Relaxed structures from a DFT study of Ti on In's site at the In core of the 30° Shockley partial in InP (F-43m)

They can include metastable forms and reference structures, such as a clean host or a free molecule. Learned potentials proposed many of the starting structures, and made any amorphous part.

The defect in the perfect supercell (In287P288Ti, charge -1, net moment 2 μB), relaxed in r2SCAN:
576
Lattice="21.7031 -20.4618 0 21.7031 20.4618 0 0 0 16.707" pbc="T T T"
P 21.702 -17.905 0.001
In 24.113 -17.052 0.001
P 16.88 -14.494 0.001
P 24.115 -14.494 0.001
In 19.291 -13.642 0.001
In 26.527 -13.639 0
P 12.056 -11.083 0.001
P 19.291 -11.084 0.001
P 26.527 -11.083 0.001
In 14.468 -10.231 0.001
In 21.704 -10.231 0.001
P 14.468 -7.673 0.001
P 21.703 -7.673 0.001
P 28.939 -7.671 0.003
In 9.645 -6.82 0
In 16.88 -6.82 0.001
In 24.117 -6.821 0
P 9.645 -4.262 0.001
P 16.88 -4.263 0.001
P 24.116 -4.263 0.001
P 31.356 -4.268 0.001
In 4.82 -3.41 0
In 12.057 -3.408 0.001
In 19.293 -3.41 0
In 26.532 -3.414 -0.001
P 4.822 -0.852 0.001
P 12.057 -0.851 0.001
P 19.292 -0.853 0
P 26.528 -0.854 0
P 33.758 -0.854 0.003
P 40.993 -0.856 0
In 7.233 0.002 0.001
In 14.469 0.003 0
In 21.704 0.001 0
In 28.943 -0.004 -0.001
P 7.235 2.559 0.001
P 14.468 2.559 0
P 21.703 2.558 0
P 28.938 2.556 0.001
P 36.171 2.557 0.001
In 9.646 3.416 0
In 16.879 3.415 0
In 24.115 3.411 0
In 31.35 3.408 0
In 38.581 3.408 0
P 9.648 5.97 0
P 16.878 5.97 -0.001
P 24.113 5.968 0
P 31.348 5.968 0.001
In 12.059 6.837 -0.001
In 19.287 6.826 0
In 26.524 6.821 0
In 33.76 6.819 0.001
P 19.287 9.381 -0.001
P 26.525 9.379 0
In 21.696 10.233 0
In 28.935 10.231 0
In 14.47 10.272 0.004
P 21.701 12.79 -0.001
P 28.937 12.789 0
In 16.842 13.626 0.004
In 24.109 13.641 0
P 24.113 16.199 0
In 19.276 17.044 -0.001
In 21.698 20.459 0
In 20.495 -17.054 2.089
P 20.497 -14.495 2.089
P 27.733 -14.492 2.089
In 15.673 -13.643 2.089
In 22.909 -13.641 2.089
P 15.674 -11.084 2.089
P 22.909 -11.083 2.089
P 30.147 -11.08 2.087
In 10.85 -10.231 2.089
In 18.086 -10.231 2.089
In 25.322 -10.23 2.088
P 10.851 -7.673 2.089
P 18.085 -7.673 2.089
P 25.32 -7.672 2.09
P 32.558 -7.667 2.083
In 13.262 -6.82 2.089
In 20.498 -6.821 2.089
In 27.736 -6.822 2.087
In 34.988 -6.836 2.059
P 6.028 -4.262 2.089
P 13.263 -4.262 2.089
P 20.498 -4.263 2.089
P 27.734 -4.263 2.089
P 34.961 -4.268 2.083
In 8.439 -3.409 2.089
In 15.675 -3.409 2.089
In 22.911 -3.411 2.088
In 30.153 -3.418 2.08
In 37.37 -3.421 2.079
P 1.205 -0.853 2.089
P 8.44 -0.851 2.089
P 15.674 -0.852 2.089
P 22.909 -0.853 2.089
P 30.143 -0.855 2.089
P 37.375 -0.857 2.087
In 3.615 0 2.089
In 10.851 0.003 2.089
In 18.086 0.002 2.089
In 25.323 -0.002 2.088
In 32.556 -0.004 2.087
In 39.783 -0.005 2.087
P 3.617 2.558 2.089
P 10.852 2.559 2.089
P 18.085 2.558 2.088
P 25.32 2.557 2.089
P 32.553 2.558 2.09
P 39.788 2.555 2.089
In 6.029 3.413 2.089
In 13.263 3.416 2.089
In 20.497 3.412 2.089
In 27.733 3.409 2.088
In 34.965 3.407 2.088
P 13.262 5.97 2.087
P 20.496 5.969 2.088
P 27.731 5.968 2.089
P 34.965 5.967 2.089
In 8.443 6.828 2.087
In 15.674 6.826 2.089
In 22.906 6.822 2.089
In 30.142 6.82 2.089
P 15.673 9.377 2.087
P 22.907 9.379 2.088
P 30.142 9.379 2.089
In 10.859 10.242 2.079
In 18.08 10.235 2.089
In 25.317 10.232 2.089
P 18.086 12.791 2.087
P 25.319 12.79 2.088
In 20.492 13.64 2.089
In 27.729 13.642 2.089
P 20.495 16.199 2.087
In 22.903 17.05 2.089
P 21.702 -17.905 4.177
In 24.113 -17.051 4.177
P 16.879 -14.495 4.177
P 24.115 -14.493 4.177
In 19.291 -13.643 4.177
In 26.528 -13.639 4.177
P 12.056 -11.084 4.178
P 19.291 -11.084 4.178
P 26.528 -11.082 4.177
In 14.468 -10.231 4.177
In 21.704 -10.231 4.178
In 28.943 -10.228 4.175
P 14.468 -7.673 4.177
P 21.702 -7.673 4.178
P 28.94 -7.671 4.177
In 9.645 -6.82 4.177
In 16.88 -6.821 4.177
In 24.116 -6.821 4.178
In 31.358 -6.823 4.168
P 9.645 -4.262 4.177
P 16.88 -4.263 4.177
P 24.115 -4.263 4.178
P 31.349 -4.263 4.176
P 38.579 -4.265 4.175
In 4.82 -3.41 4.177
In 12.057 -3.408 4.177
In 19.292 -3.41 4.177
In 26.53 -3.412 4.176
In 33.766 -3.419 4.168
P 4.823 -0.852 4.178
P 12.057 -0.851 4.177
P 19.292 -0.853 4.177
P 26.526 -0.853 4.178
P 33.759 -0.856 4.177
P 40.992 -0.855 4.177
In 7.233 0.003 4.177
In 14.469 0.003 4.177
In 21.704 0 4.177
In 28.94 -0.003 4.176
In 36.17 -0.006 4.175
P 7.235 2.56 4.177
P 14.468 2.559 4.177
P 21.703 2.558 4.177
P 28.937 2.557 4.178
P 36.17 2.555 4.177
In 9.647 3.416 4.177
In 16.88 3.412 4.178
In 24.114 3.41 4.177
In 31.349 3.409 4.178
In 38.581 3.407 4.177
P 9.647 5.971 4.177
P 16.88 5.967 4.177
P 24.113 5.968 4.177
P 31.347 5.969 4.178
In 12.06 6.829 4.176
In 19.29 6.823 4.177
In 26.525 6.821 4.177
In 33.759 6.819 4.178
P 12.057 9.383 4.175
P 19.291 9.379 4.177
P 26.525 9.379 4.177
In 14.471 10.236 4.175
In 21.7 10.232 4.177
In 28.936 10.232 4.177
P 14.465 12.791 4.177
P 21.703 12.789 4.177
P 28.937 12.79 4.177
In 16.876 13.637 4.175
In 24.112 13.641 4.178
P 24.114 16.2 4.177
In 19.285 17.047 4.176
In 21.699 20.459 4.177
In 20.495 -17.054 6.266
P 20.497 -14.495 6.266
P 27.733 -14.492 6.266
In 15.673 -13.643 6.266
In 22.909 -13.641 6.266
P 15.673 -11.084 6.266
P 22.909 -11.083 6.266
P 30.145 -11.08 6.266
In 10.85 -10.231 6.266
In 18.085 -10.232 6.266
In 25.323 -10.23 6.266
P 10.851 -7.673 6.266
P 18.085 -7.674 6.266
P 25.321 -7.672 6.266
P 32.553 -7.67 6.266
In 13.262 -6.82 6.266
In 20.497 -6.821 6.266
In 27.737 -6.821 6.266
In 34.968 -6.822 6.266
P 6.028 -4.262 6.266
P 13.263 -4.262 6.266
P 20.497 -4.263 6.266
P 27.733 -4.263 6.266
P 34.962 -4.263 6.266
In 8.439 -3.409 6.266
In 15.675 -3.409 6.266
In 22.911 -3.411 6.266
In 30.149 -3.415 6.266
In 37.375 -3.418 6.266
P 1.204 -0.853 6.266
P 8.44 -0.851 6.266
P 15.674 -0.852 6.266
P 22.909 -0.853 6.266
P 30.143 -0.854 6.266
P 37.375 -0.856 6.266
In 3.615 0 6.266
In 10.851 0.003 6.266
In 18.087 0 6.266
In 25.322 -0.001 6.266
In 32.556 -0.005 6.266
In 39.785 -0.005 6.266
P 3.617 2.558 6.266
P 10.852 2.56 6.266
P 18.086 2.557 6.266
P 25.32 2.558 6.266
P 32.553 2.556 6.266
P 39.788 2.555 6.266
In 6.029 3.413 6.266
In 13.264 3.415 6.266
In 20.497 3.411 6.266
In 27.732 3.409 6.266
In 34.965 3.407 6.266
P 13.263 5.971 6.266
P 20.497 5.968 6.266
P 27.73 5.968 6.266
P 34.965 5.967 6.266
In 8.443 6.826 6.266
In 15.675 6.825 6.266
In 22.907 6.822 6.266
In 30.142 6.821 6.266
P 15.674 9.379 6.266
P 22.908 9.379 6.266
P 30.142 9.38 6.266
In 10.857 10.236 6.266
In 18.084 10.232 6.266
In 25.318 10.231 6.266
P 18.085 12.789 6.266
P 25.321 12.789 6.266
In 20.494 13.64 6.266
In 27.731 13.642 6.266
P 20.495 16.199 6.266
In 22.904 17.05 6.266
P 21.702 -17.905 8.354
In 24.113 -17.051 8.354
P 16.879 -14.495 8.354
P 24.115 -14.493 8.354
In 19.291 -13.643 8.354
In 26.528 -13.639 8.355
P 12.056 -11.084 8.354
P 19.291 -11.084 8.354
P 26.528 -11.082 8.354
In 14.468 -10.231 8.354
In 21.704 -10.231 8.354
In 28.943 -10.228 8.357
P 14.468 -7.673 8.354
P 21.702 -7.673 8.354
P 28.94 -7.671 8.354
In 9.645 -6.82 8.354
In 16.88 -6.821 8.354
In 24.116 -6.821 8.354
In 31.358 -6.823 8.364
P 9.645 -4.262 8.354
P 16.88 -4.263 8.354
P 24.115 -4.263 8.354
P 31.349 -4.263 8.355
P 38.579 -4.265 8.357
In 4.82 -3.41 8.354
In 12.057 -3.408 8.354
In 19.293 -3.41 8.354
In 26.53 -3.412 8.355
In 33.766 -3.419 8.364
P 4.823 -0.852 8.354
P 12.057 -0.851 8.354
P 19.292 -0.853 8.355
P 26.526 -0.853 8.354
P 33.759 -0.856 8.354
P 40.992 -0.855 8.355
In 7.233 0.003 8.354
In 14.469 0.003 8.354
In 21.704 0 8.355
In 28.94 -0.003 8.355
In 36.17 -0.006 8.357
P 7.235 2.56 8.354
P 14.468 2.559 8.354
P 21.703 2.558 8.355
P 28.937 2.557 8.354
P 36.17 2.555 8.354
In 9.647 3.416 8.354
In 16.88 3.413 8.354
In 24.114 3.41 8.355
In 31.349 3.409 8.354
In 38.581 3.407 8.355
P 9.647 5.971 8.355
P 16.88 5.967 8.354
P 24.113 5.968 8.355
P 31.347 5.969 8.354
In 12.06 6.829 8.356
In 19.29 6.823 8.354
In 26.525 6.821 8.354
In 33.759 6.819 8.354
P 12.057 9.383 8.357
P 19.291 9.379 8.355
P 26.525 9.379 8.355
In 14.471 10.236 8.357
In 21.7 10.232 8.354
In 28.936 10.232 8.354
P 14.465 12.791 8.355
P 21.703 12.789 8.354
P 28.937 12.79 8.355
In 16.876 13.637 8.357
In 24.112 13.641 8.354
P 24.113 16.2 8.354
In 19.285 17.047 8.356
In 21.699 20.459 8.354
In 20.495 -17.054 10.443
P 20.497 -14.495 10.442
P 27.733 -14.492 10.443
In 15.673 -13.643 10.443
In 22.909 -13.641 10.443
P 15.674 -11.084 10.442
P 22.909 -11.083 10.442
P 30.147 -11.08 10.444
In 10.85 -10.231 10.443
In 18.086 -10.231 10.442
In 25.322 -10.23 10.443
P 10.851 -7.673 10.443
P 18.085 -7.673 10.442
P 25.32 -7.672 10.441
P 32.558 -7.667 10.449
In 13.262 -6.82 10.443
In 20.498 -6.821 10.443
In 27.736 -6.821 10.444
P 6.028 -4.262 10.443
P 13.263 -4.262 10.443
P 20.498 -4.263 10.443
P 27.734 -4.263 10.442
P 34.961 -4.268 10.449
In 8.439 -3.409 10.442
In 15.675 -3.409 10.443
In 22.911 -3.411 10.443
P 1.205 -0.853 10.443
P 8.44 -0.851 10.442
P 15.674 -0.852 10.443
P 22.909 -0.853 10.443
P 30.143 -0.855 10.442
P 37.375 -0.857 10.444
In 3.615 0 10.443
In 10.851 0.003 10.442
In 18.086 0.002 10.443
In 25.323 -0.002 10.444
In 32.556 -0.004 10.444
In 39.783 -0.005 10.445
P 3.617 2.558 10.442
P 10.852 2.559 10.443
P 18.085 2.558 10.443
P 25.32 2.557 10.443
P 32.553 2.558 10.441
P 39.788 2.555 10.443
In 6.029 3.413 10.443
In 13.263 3.416 10.443
In 20.497 3.412 10.443
In 27.733 3.409 10.443
In 34.965 3.407 10.443
P 13.262 5.97 10.444
P 20.496 5.969 10.444
P 27.731 5.968 10.443
P 34.965 5.967 10.442
In 8.443 6.828 10.445
In 15.674 6.826 10.443
In 22.906 6.822 10.443
In 30.142 6.82 10.443
P 15.673 9.378 10.445
P 22.907 9.379 10.444
P 30.142 9.379 10.443
In 18.08 10.235 10.442
In 25.317 10.232 10.443
P 18.086 12.791 10.445
P 25.319 12.79 10.443
In 20.491 13.64 10.443
In 27.729 13.642 10.443
P 20.495 16.199 10.444
In 22.903 17.05 10.443
In 34.987 -6.836 10.473
In 30.153 -3.418 10.452
In 37.37 -3.421 10.452
In 10.859 10.242 10.452
P 21.702 -17.905 12.531
In 24.113 -17.052 12.531
P 16.88 -14.494 12.531
P 24.115 -14.494 12.531
In 19.291 -13.642 12.531
In 26.527 -13.639 12.531
P 12.057 -11.083 12.531
P 19.291 -11.084 12.531
P 26.527 -11.083 12.531
In 14.468 -10.231 12.531
In 21.704 -10.231 12.531
In 28.941 -10.226 12.535
P 14.468 -7.673 12.531
P 21.703 -7.673 12.531
P 28.938 -7.671 12.529
In 9.645 -6.82 12.531
In 16.88 -6.82 12.531
In 24.117 -6.821 12.531
P 9.645 -4.262 12.531
P 16.88 -4.263 12.531
P 24.116 -4.263 12.531
P 31.356 -4.268 12.531
P 38.578 -4.269 12.537
In 4.82 -3.41 12.531
In 12.057 -3.408 12.531
In 19.293 -3.41 12.531
In 26.532 -3.414 12.532
P 4.822 -0.852 12.531
P 12.057 -0.851 12.531
P 19.292 -0.853 12.531
P 26.528 -0.854 12.531
P 33.758 -0.854 12.529
P 40.993 -0.856 12.531
In 7.233 0.002 12.531
In 14.469 0.003 12.531
In 21.704 0.001 12.531
In 28.943 -0.004 12.532
In 36.169 -0.005 12.535
P 7.235 2.559 12.531
P 14.468 2.559 12.531
P 21.703 2.558 12.531
P 28.938 2.556 12.531
P 36.171 2.557 12.531
In 9.646 3.416 12.531
In 16.879 3.415 12.531
In 24.114 3.411 12.531
In 31.35 3.408 12.531
In 38.581 3.408 12.531
P 9.648 5.97 12.531
P 16.878 5.97 12.532
P 24.113 5.969 12.531
P 31.348 5.968 12.531
In 12.059 6.837 12.533
In 19.287 6.826 12.531
In 26.524 6.821 12.531
In 33.76 6.819 12.531
P 12.061 9.385 12.537
P 19.287 9.381 12.532
P 26.525 9.379 12.531
In 21.696 10.233 12.531
In 28.935 10.231 12.531
In 14.47 10.272 12.527
P 21.701 12.79 12.532
P 28.937 12.789 12.531
In 16.841 13.626 12.527
In 24.109 13.641 12.531
P 24.113 16.199 12.531
In 19.276 17.044 12.533
In 21.698 20.459 12.531
In 31.365 -6.836 12.564
In 33.78 -3.421 12.564
P 14.433 12.813 12.591
In 20.496 -17.052 14.619
P 20.497 -14.494 14.619
P 27.732 -14.494 14.619
In 15.674 -13.643 14.619
In 22.909 -13.641 14.619
P 15.674 -11.084 14.619
P 22.909 -11.083 14.619
P 30.145 -11.084 14.619
In 10.85 -10.231 14.619
In 18.086 -10.231 14.619
In 25.322 -10.23 14.619
In 32.551 -10.19 14.619
P 10.851 -7.673 14.619
P 18.086 -7.673 14.619
P 25.321 -7.673 14.619
P 32.621 -7.649 14.619
In 13.262 -6.82 14.619
In 20.498 -6.821 14.619
In 27.738 -6.824 14.619
Ti 34.965 -6.82 14.62
P 6.028 -4.262 14.619
P 13.263 -4.262 14.619
P 20.498 -4.263 14.619
P 27.736 -4.264 14.619
P 34.965 -4.334 14.62
In 8.438 -3.409 14.619
In 15.675 -3.409 14.619
In 22.912 -3.411 14.619
In 30.157 -3.42 14.619
In 37.337 -3.421 14.619
P 1.204 -0.854 14.619
P 8.44 -0.852 14.619
P 15.674 -0.852 14.619
P 22.91 -0.853 14.619
P 30.146 -0.857 14.619
P 37.379 -0.855 14.619
In 3.614 0 14.619
In 10.851 0.004 14.619
In 18.086 0.002 14.619
In 25.323 -0.002 14.619
In 32.559 -0.005 14.619
In 39.784 -0.004 14.619
P 3.616 2.557 14.619
P 10.852 2.559 14.619
P 18.085 2.558 14.619
P 25.32 2.557 14.619
P 32.554 2.557 14.619
P 39.789 2.557 14.619
In 6.028 3.412 14.619
In 13.263 3.418 14.619
In 20.496 3.413 14.619
In 27.733 3.409 14.619
In 34.965 3.408 14.619
P 13.263 5.971 14.619
P 20.495 5.97 14.619
P 27.731 5.968 14.619
P 34.965 5.968 14.619
In 8.441 6.826 14.619
In 15.671 6.837 14.619
In 22.905 6.823 14.619
In 30.142 6.82 14.619
P 15.666 9.384 14.619
P 22.906 9.38 14.619
P 30.142 9.379 14.619
In 18.072 10.241 14.619
In 25.316 10.232 14.619
P 18.077 12.794 14.619
P 25.319 12.789 14.619
In 20.481 13.639 14.619
In 27.729 13.642 14.619
P 20.494 16.198 14.619
In 22.901 17.049 14.619
P 14.434 12.813 16.649
In 28.941 -10.226 16.704
In 31.366 -6.836 16.674
P 38.578 -4.268 16.701
In 33.78 -3.421 16.674
In 36.169 -0.005 16.704
P 12.061 9.385 16.701
